Within HSE, SrLaPt$_{2}$Sb$_{2}$ [P-3m1] is found to have a mean atomic volume of 26.3 A^3/atom.